r2SCAN+rVV10 predicts that Sc-doped wurtzite GaN with Sc on 41.7% of cation sites ((0001) film, +1% biaxial strain, one Ga28Sc20N48 SQS) has a mean Bader charge of Ga of 1.64 e, a mean Bader charge of Sc of 1.89 e and a mean Bader charge of N of -1.74 e.